Calculated properties

r²SCAN predicts that Pd₈In₃Sn (P6̄m2) (under 12 GPa pressure) has a volume of 15.7 Å3/atom.
PW91 predicts that ordered Cd₀.₇₅Zn₀.₂₅Te (P3m1) has a volume of 34.1 Å3/atom.